Relaxed structures from a DFT study of interstitial B at the coincidence interface of NiAl(110) with N-terminated wurtzite AlN(000-1)

They can include metastable forms and reference structures, such as a clean host or a free molecule. Learned potentials proposed many of the starting structures, and made any amorphous part.

A periodic cell (Al98BN44Ni54), relaxed in r2SCAN with the first 38 atoms held:
197
Lattice="0 8.0993 0 -11.4542 0 0 0.2327 -0.3445 24.4566" pbc="T T T"
N -10.831 3.317 20.547
N -6.683 7.758 20.545
N -9.78 0.406 20.621
N -1.451 1.138 20.65
N -4.585 1.871 20.622
N -7.696 2.583 20.568
N -2.509 4.079 20.589
N -5.62 4.825 20.615
N -8.712 5.543 20.612
N -0.382 6.274 20.596
N -3.549 7.023 20.559
Al -2.155 5.847 21.09
Al -3.206 0.655 21.216
Al -6.334 1.389 21.159
Al -9.443 2.183 21.192
Al -1.115 2.923 21.241
Al -10.458 5.036 21.162
Al -5.301 6.611 21.161
Al -0.059 -0.08 21.291
Al -4.247 3.633 21.283
Al -7.349 4.309 21.256
Al -8.4 7.311 21.261
Ni -6.362 7.704 23.45
Ni -9.267 3.592 23.529
Ni -3.523 7.71 23.565
Al -10.706 1.596 23.739
Al -7.821 1.606 23.709
Al -4.938 1.633 23.685
Al -2.098 1.623 23.724
Ni -6.432 3.643 23.675
Ni -0.684 3.629 23.657
Ni -3.584 3.658 23.727
Al -7.819 5.661 23.746
Ni -9.199 7.661 23.707
Ni -0.631 7.693 23.741
Al -10.674 5.668 23.791
Al -4.978 5.652 23.759
Al -2.094 5.662 23.805
Al -10.904 3.965 1.216
Al -8.062 3.965 1.218
Al -8.005 8.021 1.212
Al -5.196 8.035 1.175
Al -2.351 8.03 1.226
Ni -9.466 1.921 1.255
Ni -0.908 1.941 1.286
Ni -6.602 1.97 1.251
Ni -3.771 1.973 1.288
Al -5.196 3.979 1.263
Al -2.327 3.979 1.253
Ni -9.449 5.995 1.319
Ni -6.619 5.982 1.325
Ni -3.784 6.008 1.293
Ni -0.884 6.002 1.294
Al -10.897 8.017 1.26
Al -8.022 1.933 3.244
Ni -9.479 3.954 3.237
Ni -6.585 8.01 3.236
Ni -3.756 8.013 3.241
Al -10.921 1.934 3.255
Al -5.161 1.939 3.27
Al -2.333 1.939 3.281
Ni -6.599 3.968 3.292
Ni -3.739 3.974 3.324
Ni -0.896 3.953 3.266
Al -10.912 5.979 3.299
Al -8.041 5.983 3.313
Al -5.172 5.987 3.312
Al -2.314 5.985 3.302
Ni -9.458 8.011 3.265
Ni -0.907 8.01 3.258
Ni -9.466 1.912 5.187
Ni -6.56 1.918 5.229
Ni -3.726 1.922 5.321
Ni -0.922 1.917 5.271
Al -5.156 3.941 5.332
Al -10.917 3.953 5.279
Al -8.057 3.951 5.262
Ni -6.592 5.94 5.327
Ni -3.718 5.946 5.328
Ni -9.497 5.98 5.336
Ni -0.881 5.979 5.346
Al -10.911 7.992 5.258
Al -8.016 7.981 5.269
Al -5.157 7.985 5.287
Al -2.317 7.988 5.301
Al -2.296 3.943 5.361
Al -8.01 1.906 7.139
Al -10.863 1.932 7.159
Ni -0.838 -0.098 7.294
Al -5.164 1.922 7.319
Ni -9.457 3.936 7.27
Ni -6.658 3.955 7.282
Al -8.045 5.979 7.321
Ni -3.721 7.944 7.313
Ni -9.499 7.967 7.266
Ni -6.562 7.963 7.297
Al -2.332 1.904 7.404
Ni -3.74 3.925 7.428
Ni -0.857 3.905 7.4
Al -10.893 5.911 7.404
Al -2.278 5.931 7.386
Al -5.17 5.969 7.353
Ni -9.4 1.885 9.033
Al -8.022 0.027 9.225
Ni -0.589 1.859 9.177
Ni -6.735 2.042 9.176
Al -5.195 -0.001 9.345
Al -5.377 4.062 9.318
Al -2.191 7.898 9.259
Ni -10.76 3.865 9.394
Al -2.3 3.929 9.442
Al -8.218 3.953 9.399
Ni -9.421 6.045 9.421
Ni -3.768 6.007 9.439
Ni -6.695 6.13 9.394
Al -10.775 7.955 9.412
Ni -3.984 2.078 9.538
Ni -0.753 5.905 9.501
B -2.129 1.681 10.328
Ni -3.515 0.238 11.15
Ni -0.777 0.365 11.226
Al -10.185 2.138 11.181
Ni -0.897 3.144 11.224
Ni -4.141 4.16 11.249
Al -5.833 1.928 11.287
Ni -6.828 4.438 11.278
Al -10.744 5.194 11.272
Al -8.115 6.521 11.305
Al -2.278 6.046 11.357
Al -5.193 6.347 11.359
Al -2.937 2.373 12.12
N -9.538 2.163 13.001
N -8.394 7.258 13.043
N -0.13 -0.004 13.149
N -6.321 1.468 13.092
N -1.28 2.938 13.23
N -4.145 3.575 13.236
N -7.374 4.38 13.191
N -10.536 5.164 13.155
N -2.182 5.937 13.25
N -5.288 6.605 13.24
N -3.25 0.822 13.252
Al -9.817 0.385 13.603
Al -7.773 2.629 13.609
Al -10.913 3.374 13.665
Al -5.619 4.803 13.707
Al -6.685 7.794 13.685
Al -1.423 1.127 13.828
Al -8.758 5.529 13.755
Al -0.429 6.379 13.763
Al -3.562 7.132 13.762
Al -4.687 1.886 13.912
Al -2.498 4.232 13.885
N -9.789 0.391 15.545
N -7.735 2.597 15.558
N -10.847 3.346 15.583
N -5.618 4.809 15.621
N -8.759 5.55 15.629
N -6.689 7.78 15.595
N -1.463 1.143 15.693
N -4.617 1.886 15.739
N -2.508 4.118 15.733
N -0.417 6.303 15.66
N -3.548 7.062 15.665
Al -0.059 -0.041 16.229
Al -6.383 1.425 16.232
Al -9.465 2.145 16.163
Al -1.122 2.906 16.242
Al -7.374 4.35 16.178
Al -10.498 5.097 16.211
Al -5.307 6.58 16.188
Al -8.431 7.315 16.19
Al -3.21 0.704 16.274
Al -4.265 3.657 16.274
Al -2.162 5.884 16.266
N -0.075 -0.019 18.124
N -6.349 1.446 18.114
N -9.461 2.169 18.069
N -1.129 2.917 18.123
N -4.264 3.664 18.148
N -7.374 4.381 18.088
N -10.489 5.118 18.107
N -2.162 5.88 18.149
N -5.308 6.6 18.09
N -8.433 7.333 18.087
N -3.209 0.727 18.153
Al -9.789 0.425 18.718
Al -1.454 1.164 18.742
Al -4.6 1.906 18.72
Al -7.724 2.631 18.677
Al -10.833 3.355 18.671
Al -2.51 4.104 18.703
Al -5.641 4.846 18.714
Al -8.738 5.574 18.698
Al -0.397 6.319 18.7
Al -3.564 7.061 18.678
Al -6.691 7.782 18.665

A periodic cell (Al98BN44Ni54), relaxed in r2SCAN with the first 38 atoms held:
197
Lattice="0 8.0993 0 -11.4542 0 0 0.2327 -0.3445 24.4566" pbc="T T T"
N -10.831 3.317 20.547
N -6.683 7.758 20.545
N -9.78 0.406 20.621
N -1.451 1.138 20.65
N -4.585 1.871 20.622
N -7.696 2.583 20.568
N -2.509 4.079 20.589
N -5.62 4.825 20.615
N -8.712 5.543 20.612
N -0.382 6.274 20.596
N -3.549 7.023 20.559
Al -2.155 5.847 21.09
Al -3.206 0.655 21.216
Al -6.334 1.389 21.159
Al -9.443 2.183 21.192
Al -1.115 2.923 21.241
Al -10.458 5.036 21.162
Al -5.301 6.611 21.161
Al -0.059 -0.08 21.291
Al -4.247 3.633 21.283
Al -7.349 4.309 21.256
Al -8.4 7.311 21.261
Ni -6.362 7.704 23.45
Ni -9.267 3.592 23.529
Ni -3.523 7.71 23.565
Al -10.706 1.596 23.739
Al -7.821 1.606 23.709
Al -4.938 1.633 23.685
Al -2.098 1.623 23.724
Ni -6.432 3.643 23.675
Ni -0.684 3.629 23.657
Ni -3.584 3.658 23.727
Al -7.819 5.661 23.746
Ni -9.199 7.661 23.707
Ni -0.631 7.693 23.741
Al -10.674 5.668 23.791
Al -4.978 5.652 23.759
Al -2.094 5.662 23.805
Al -10.905 3.978 1.219
Al -8.069 3.979 1.225
Al -8.018 8.036 1.224
Al -5.205 8.048 1.182
Al -2.354 8.043 1.231
Ni -9.472 1.934 1.27
Ni -6.617 1.979 1.267
Ni -3.776 1.984 1.293
Ni -0.909 1.956 1.294
Al -5.208 3.992 1.266
Al -2.332 3.993 1.252
Ni -9.456 6.011 1.321
Ni -6.63 5.999 1.331
Ni -3.79 6.021 1.297
Ni -0.886 6.015 1.299
Al -10.903 8.034 1.267
Ni -3.76 -0.046 3.25
Al -10.93 1.975 3.277
Al -8.054 1.974 3.275
Al -5.179 1.976 3.276
Al -2.328 1.976 3.29
Ni -9.492 3.997 3.25
Ni -6.618 4.005 3.312
Ni -3.75 3.997 3.312
Ni -0.904 3.994 3.263
Al -10.927 6.021 3.308
Al -8.054 6.026 3.321
Al -5.178 6.028 3.313
Al -2.329 6.024 3.307
Ni -9.485 8.048 3.295
Ni -0.912 8.048 3.279
Ni -6.605 8.052 3.254
Ni -6.586 1.989 5.242
Al -10.938 -0.035 5.308
Al -8.044 -0.045 5.288
Al -5.159 -0.043 5.296
Al -2.336 -0.038 5.322
Ni -9.526 1.977 5.26
Ni -3.729 1.997 5.299
Ni -0.917 1.985 5.315
Al -10.948 4.014 5.293
Al -8.069 4.018 5.285
Al -5.17 4.016 5.329
Ni -9.525 6.05 5.329
Ni -6.594 6.026 5.321
Ni -3.732 6.03 5.341
Ni -0.91 6.055 5.349
Al -2.313 4.016 5.351
Al -8.039 1.992 7.178
Ni -9.509 4.003 7.243
Ni -6.576 -0.051 7.274
Ni -9.517 -0.031 7.307
Ni -0.889 -0.017 7.334
Al -5.163 1.996 7.284
Ni -6.636 4.036 7.317
Al -8.066 6.064 7.302
Ni -3.737 -0.026 7.375
Al -10.933 2.028 7.354
Al -2.335 1.985 7.396
Ni -3.755 4.026 7.397
Ni -0.915 4.005 7.397
Al -10.921 5.994 7.403
Al -5.18 6.043 7.375
Al -2.309 6.037 7.41
Al -8.013 0.042 9.239
Ni -9.304 1.977 9.222
Ni -6.672 2.062 9.187
Al -8.271 4.174 9.25
Al -5.231 -0.052 9.354
Al -2.242 -0.066 9.38
Al -10.856 0.004 9.357
Ni -0.851 1.918 9.426
Ni -3.898 1.968 9.444
Ni -10.839 3.932 9.365
Al -2.343 3.957 9.416
Al -5.277 4.069 9.354
Ni -6.729 6.096 9.443
Ni -9.49 6.195 9.429
Ni -3.726 6.03 9.484
Ni -0.799 5.975 9.494
B -7.977 2.46 10.565
Ni -3.701 -0.069 11.209
Ni -6.986 4.076 11.223
Ni -0.675 0.003 11.294
Al -5.716 1.889 11.319
Al -10.34 2.185 11.254
Ni -0.916 3.597 11.275
Ni -3.995 3.818 11.31
Al -10.73 5.362 11.292
Al -5.219 6.072 11.347
Al -8.108 6.476 11.319
Al -2.242 5.909 11.412
Al -2.459 1.876 11.489
N -9.569 2.146 13.04
N -8.362 7.239 13.042
N -3.169 0.75 13.114
N -6.251 1.428 13.095
N -0.103 -0.058 13.191
N -1.19 2.903 13.196
N -7.375 4.377 13.188
N -10.504 5.158 13.178
N -5.285 6.545 13.188
N -4.233 3.646 13.28
N -2.169 5.869 13.291
Al -9.798 0.359 13.623
Al -7.747 2.602 13.566
Al -10.883 3.377 13.722
Al -3.542 7.073 13.741
Al -6.639 7.772 13.67
Al -1.404 1.122 13.802
Al -4.55 1.901 13.802
Al -2.517 4.109 13.793
Al -5.637 4.781 13.779
Al -8.743 5.521 13.782
Al -0.428 6.329 13.797
N -7.716 2.58 15.539
N -9.772 0.37 15.558
N -10.829 3.338 15.621
N -8.745 5.537 15.649
N -3.547 7.044 15.648
N -6.67 7.757 15.583
N -1.452 1.128 15.672
N -4.573 1.858 15.671
N -2.495 4.08 15.693
N -5.627 4.803 15.669
N -0.407 6.282 15.684
Al -0.053 -0.055 16.224
Al -6.341 1.414 16.181
Al -9.442 2.129 16.161
Al -1.12 2.892 16.235
Al -4.245 3.627 16.239
Al -7.372 4.327 16.196
Al -10.487 5.089 16.234
Al -2.164 5.844 16.232
Al -5.298 6.571 16.202
Al -8.408 7.304 16.196
Al -3.198 0.685 16.257
N -0.07 -0.025 18.124
N -3.2 0.715 18.144
N -6.332 1.439 18.087
N -9.449 2.158 18.072
N -1.124 2.907 18.122
N -4.255 3.648 18.13
N -7.372 4.369 18.101
N -10.48 5.113 18.124
N -2.162 5.865 18.134
N -5.3 6.594 18.101
N -8.421 7.326 18.093
Al -9.784 0.417 18.713
Al -1.449 1.157 18.736
Al -4.591 1.896 18.709
Al -7.711 2.616 18.671
Al -10.827 3.345 18.666
Al -2.508 4.093 18.694
Al -5.632 4.833 18.703
Al -8.73 5.567 18.701
Al -0.399 6.311 18.692
Al -3.554 7.051 18.672
Al -6.68 7.781 18.659

A periodic cell (Al98BN44Ni54), relaxed in r2SCAN with the first 38 atoms held:
197
Lattice="0 8.0993 0 -11.4542 0 0 0.2327 -0.3445 24.4566" pbc="T T T"
N -10.831 3.317 20.547
N -6.683 7.758 20.545
N -9.78 0.406 20.621
N -1.451 1.138 20.65
N -4.585 1.871 20.622
N -7.696 2.583 20.568
N -2.509 4.079 20.589
N -5.62 4.825 20.615
N -8.712 5.543 20.612
N -0.382 6.274 20.596
N -3.549 7.023 20.559
Al -2.155 5.847 21.09
Al -3.206 0.655 21.216
Al -6.334 1.389 21.159
Al -9.443 2.183 21.192
Al -1.115 2.923 21.241
Al -10.458 5.036 21.162
Al -5.301 6.611 21.161
Al -0.059 -0.08 21.291
Al -4.247 3.633 21.283
Al -7.349 4.309 21.256
Al -8.4 7.311 21.261
Ni -6.362 7.704 23.45
Ni -9.267 3.592 23.529
Ni -3.523 7.71 23.565
Al -10.706 1.596 23.739
Al -7.821 1.606 23.709
Al -4.938 1.633 23.685
Al -2.098 1.623 23.724
Ni -6.432 3.643 23.675
Ni -0.684 3.629 23.657
Ni -3.584 3.658 23.727
Al -7.819 5.661 23.746
Ni -9.199 7.661 23.707
Ni -0.631 7.693 23.741
Al -10.674 5.668 23.791
Al -4.978 5.652 23.759
Al -2.094 5.662 23.805
Al -10.912 3.968 1.22
Al -8.076 3.968 1.223
Al -2.335 3.981 1.245
Al -8.023 8.024 1.226
Al -5.213 8.037 1.179
Al -2.363 8.033 1.224
Ni -9.476 1.924 1.262
Ni -0.914 1.944 1.287
Ni -6.622 1.97 1.265
Ni -3.785 1.974 1.292
Al -5.212 3.981 1.261
Ni -9.46 6.001 1.319
Ni -6.635 5.985 1.328
Ni -3.795 6.011 1.294
Ni -0.892 6.006 1.299
Al -10.905 8.022 1.264
Ni -9.505 3.97 3.247
Ni -3.773 8.022 3.245
Al -10.941 1.944 3.267
Al -8.062 1.943 3.271
Al -5.187 1.945 3.276
Al -2.344 1.943 3.278
Ni -6.627 3.973 3.293
Ni -3.75 3.968 3.301
Ni -0.923 3.964 3.264
Al -10.938 5.988 3.306
Al -8.063 5.993 3.321
Al -5.186 5.997 3.308
Al -2.339 5.994 3.303
Ni -9.493 8.017 3.295
Ni -6.612 8.024 3.258
Ni -0.927 8.016 3.259
Ni -9.542 1.913 5.246
Ni -6.592 1.94 5.246
Ni -3.734 1.941 5.303
Ni -0.954 1.929 5.28
Al -10.98 3.96 5.283
Al -8.089 3.961 5.269
Al -5.159 3.959 5.297
Ni -9.548 5.99 5.342
Ni -6.589 5.963 5.317
Ni -3.738 5.973 5.335
Ni -0.938 5.995 5.348
Al -10.97 8.006 5.284
Al -8.049 7.996 5.282
Al -5.169 8.006 5.303
Al -2.358 8.008 5.318
Al -2.321 3.962 5.374
Al -8.063 1.911 7.165
Ni -9.57 3.927 7.213
Ni -6.594 3.946 7.234
Ni -0.935 -0.096 7.327
Al -11.007 1.948 7.268
Al -5.181 1.928 7.311
Al -8.059 5.998 7.271
Ni -9.562 7.981 7.269
Ni -6.583 7.99 7.293
Ni -3.742 -0.079 7.396
Al -2.347 1.943 7.411
Ni -3.789 3.96 7.398
Al -10.944 5.942 7.394
Al -5.191 5.995 7.375
Al -2.343 5.975 7.417
Ni -0.895 3.965 7.496
Ni -9.515 1.856 9.049
Al -8.094 3.901 9.052
Al -8.068 0.052 9.209
Ni -6.716 1.993 9.199
Ni -9.416 6.147 9.31
Al -10.902 -0.061 9.368
Al -5.266 -0.058 9.383
Al -2.24 -0.081 9.399
Ni -0.811 1.96 9.399
Al -2.425 3.931 9.42
Al -5.352 4.027 9.377
Ni -6.748 6.103 9.414
Ni -3.922 1.948 9.473
Ni -0.851 5.904 9.457
Ni -3.801 6.018 9.491
Ni -10.63 3.959 9.562
B -9.05 4.768 10.688
Ni -3.689 -0.07 11.218
Al -9.304 2.622 11.199
Ni -0.953 3.692 11.215
Al -5.764 1.971 11.318
Ni -4.053 3.836 11.323
Ni -7.162 4.306 11.26
Al -8.11 6.624 11.327
Ni -0.687 7.79 11.317
Al -10.875 5.604 11.39
Al -2.284 5.874 11.415
Al -5.262 6.071 11.363
Al -2.444 1.912 11.486
N -9.423 2.205 13.031
N -3.15 0.767 13.106
N -6.239 1.461 13.097
N -1.173 2.899 13.106
N -8.363 7.284 13.063
N -0.085 -0.029 13.184
N -10.544 5.19 13.241
N -5.276 6.576 13.199
N -4.213 3.662 13.293
N -7.328 4.388 13.271
N -2.171 5.884 13.306
Al -9.779 0.415 13.594
Al -7.663 2.633 13.693
Al -10.86 3.378 13.666
Al -3.533 7.094 13.747
Al -6.631 7.8 13.683
Al -1.388 1.142 13.787
Al -4.53 1.917 13.797
Al -2.49 4.114 13.783
Al -5.602 4.81 13.804
Al -8.743 5.535 13.764
Al -0.438 6.367 13.839
N -9.764 0.403 15.542
N -7.687 2.594 15.605
N -10.817 3.338 15.587
N -8.736 5.557 15.646
N -6.659 7.778 15.592
N -1.441 1.147 15.659
N -4.559 1.869 15.671
N -2.471 4.088 15.685
N -5.6 4.823 15.691
N -0.407 6.309 15.713
N -3.535 7.062 15.654
Al -0.041 -0.03 16.226
Al -6.316 1.422 16.212
Al -9.434 2.146 16.173
Al -1.1 2.903 16.232
Al -4.225 3.638 16.241
Al -7.355 4.361 16.207
Al -10.479 5.099 16.212
Al -2.159 5.856 16.238
Al -5.284 6.591 16.212
Al -8.406 7.324 16.187
Al -3.181 0.701 16.258
N -0.063 -0.013 18.126
N -3.189 0.724 18.144
N -6.319 1.445 18.105
N -9.444 2.17 18.078
N -1.114 2.914 18.119
N -4.245 3.654 18.132
N -7.364 4.384 18.11
N -10.475 5.117 18.113
N -2.159 5.87 18.138
N -5.293 6.606 18.108
N -8.418 7.339 18.09
Al -9.778 0.426 18.716
Al -1.441 1.166 18.739
Al -4.579 1.903 18.715
Al -7.704 2.627 18.671
Al -10.821 3.355 18.669
Al -2.5 4.098 18.696
Al -5.623 4.841 18.704
Al -8.728 5.577 18.698
Al -0.393 6.318 18.685
Al -3.547 7.059 18.674
Al -6.677 7.787 18.663

A periodic cell (Al98BN44Ni54), relaxed in r2SCAN with the first 38 atoms held:
197
Lattice="0 8.0993 0 -11.4542 0 0 0.2327 -0.3445 24.4566" pbc="T T T"
N -10.831 3.317 20.547
N -6.683 7.758 20.545
N -9.78 0.406 20.621
N -1.451 1.138 20.65
N -4.585 1.871 20.622
N -7.696 2.583 20.568
N -2.509 4.079 20.589
N -5.62 4.825 20.615
N -8.712 5.543 20.612
N -0.382 6.274 20.596
N -3.549 7.023 20.559
Al -2.155 5.847 21.09
Al -3.206 0.655 21.216
Al -6.334 1.389 21.159
Al -9.443 2.183 21.192
Al -1.115 2.923 21.241
Al -10.458 5.036 21.162
Al -5.301 6.611 21.161
Al -0.059 -0.08 21.291
Al -4.247 3.633 21.283
Al -7.349 4.309 21.256
Al -8.4 7.311 21.261
Ni -6.362 7.704 23.45
Ni -9.267 3.592 23.529
Ni -3.523 7.71 23.565
Al -10.706 1.596 23.739
Al -7.821 1.606 23.709
Al -4.938 1.633 23.685
Al -2.098 1.623 23.724
Ni -6.432 3.643 23.675
Ni -0.684 3.629 23.657
Ni -3.584 3.658 23.727
Al -7.819 5.661 23.746
Ni -9.199 7.661 23.707
Ni -0.631 7.693 23.741
Al -10.674 5.668 23.791
Al -4.978 5.652 23.759
Al -2.094 5.662 23.805
Al -10.893 3.972 1.205
Al -8.052 3.972 1.212
Al -2.325 3.986 1.246
Al -8 8.027 1.212
Al -5.191 8.041 1.177
Al -2.344 8.036 1.232
Ni -9.458 1.927 1.253
Ni -0.901 1.949 1.285
Ni -6.598 1.974 1.256
Ni -3.766 1.978 1.288
Al -5.193 3.985 1.26
Ni -9.44 6.004 1.313
Ni -6.612 5.99 1.326
Ni -3.781 6.015 1.293
Ni -0.879 6.01 1.294
Al -10.891 8.025 1.26
Al -10.901 1.95 3.249
Al -8.021 1.948 3.249
Ni -9.46 3.972 3.216
Ni -0.881 3.974 3.232
Ni -6.58 8.028 3.241
Ni -3.748 8.029 3.244
Al -5.154 1.953 3.273
Al -2.316 1.953 3.282
Ni -6.59 3.98 3.289
Ni -3.735 3.982 3.306
Al -10.893 6.001 3.289
Al -8.028 6.003 3.309
Al -5.162 6.005 3.318
Al -2.308 6.004 3.301
Ni -9.448 8.028 3.274
Ni -0.887 8.027 3.278
Ni -9.469 1.926 5.216
Ni -6.565 1.961 5.221
Al -10.866 3.974 5.23
Al -8.059 3.973 5.248
Ni -3.711 1.946 5.31
Ni -0.868 1.941 5.263
Al -5.134 3.977 5.337
Al -2.284 3.978 5.315
Ni -9.47 6.016 5.333
Ni -6.59 5.968 5.326
Ni -3.704 5.992 5.341
Ni -0.844 6.012 5.317
Al -10.889 8.021 5.285
Al -8 8.013 5.277
Al -5.152 8.018 5.297
Al -2.292 8.021 5.306
Al -8.015 1.931 7.166
Ni -6.703 3.979 7.242
Ni -0.757 3.965 7.21
Ni -9.457 -0.094 7.289
Ni -6.585 -0.089 7.32
Ni -3.702 -0.06 7.346
Ni -0.793 -0.072 7.332
Al -2.244 1.941 7.328
Al -10.887 1.963 7.273
Al -5.17 1.96 7.281
Ni -9.449 3.952 7.279
Al -8.03 6.005 7.345
Al -5.161 6.018 7.332
Al -2.225 6.021 7.349
Ni -3.649 3.991 7.447
Al -10.846 5.953 7.41
Ni -9.396 1.929 9.094
Al -5.356 4.02 9.144
Ni -6.726 2.05 9.198
Al -1.939 3.983 9.203
Al -2.194 -0.055 9.336
Al -8.003 0.026 9.307
Al -5.197 -0.025 9.332
Ni -3.747 1.963 9.276
Ni -3.685 6.077 9.321
Al -10.747 -0.057 9.397
Ni -0.714 1.864 9.393
Ni -10.781 3.943 9.383
Al -8.187 3.981 9.447
Ni -6.663 6.076 9.44
Ni -9.382 6.089 9.456
Ni -0.713 6.078 9.476
Ni -3.684 3.998 10.685
Ni -3.665 -0.002 11.167
Al -10.337 2.214 11.185
Ni -0.697 -0.028 11.281
Al -5.746 1.763 11.274
Ni -0.914 3.616 11.272
Ni -6.39 4.162 11.264
Al -10.73 5.404 11.291
Al -5.094 6.153 11.35
Al -2.444 1.931 11.399
Al -2.224 5.932 11.367
Al -7.999 6.311 11.366
B -4.631 3.762 12.182
N -9.571 2.162 12.97
N -8.38 7.222 13.031
N -3.225 0.773 13.135
N -6.305 1.433 13.094
N -7.439 4.415 13.145
N -0.14 -0.036 13.19
N -1.244 2.919 13.185
N -10.553 5.173 13.182
N -5.304 6.577 13.229
N -2.216 5.871 13.277
N -4.34 3.647 13.543
Al -9.819 0.37 13.581
Al -7.78 2.63 13.561
Al -10.915 3.378 13.682
Al -6.687 7.782 13.681
Al -1.453 1.138 13.787
Al -2.517 4.13 13.834
Al -8.809 5.538 13.793
Al -0.47 6.348 13.788
Al -3.564 7.092 13.752
Al -4.624 1.817 13.876
Al -5.786 4.891 13.876
N -9.793 0.383 15.532
N -7.743 2.602 15.534
N -10.855 3.34 15.594
N -6.703 7.771 15.596
N -1.481 1.137 15.666
N -4.611 1.845 15.723
N -2.52 4.088 15.713
N -5.686 4.837 15.73
N -8.781 5.545 15.656
N -0.438 6.29 15.678
N -3.567 7.049 15.664
Al -0.076 -0.045 16.209
Al -6.386 1.422 16.208
Al -9.471 2.136 16.152
Al -1.138 2.893 16.236
Al -4.283 3.637 16.246
Al -7.423 4.34 16.233
Al -10.523 5.091 16.227
Al -2.185 5.854 16.25
Al -5.322 6.602 16.232
Al -8.442 7.315 16.196
Al -3.212 0.686 16.279
N -0.083 -0.021 18.115
N -6.357 1.446 18.101
N -9.466 2.163 18.063
N -1.135 2.909 18.121
N -4.273 3.655 18.134
N -7.398 4.374 18.122
N -10.5 5.114 18.118
N -2.175 5.869 18.143
N -5.315 6.608 18.119
N -8.441 7.331 18.093
N -3.21 0.72 18.156
Al -9.8 0.422 18.714
Al -1.457 1.16 18.741
Al -4.605 1.901 18.712
Al -7.733 2.62 18.683
Al -10.84 3.349 18.669
Al -2.521 4.095 18.697
Al -5.648 4.84 18.709
Al -8.752 5.574 18.708
Al -0.411 6.317 18.693
Al -3.564 7.056 18.682
Al -6.7 7.787 18.668
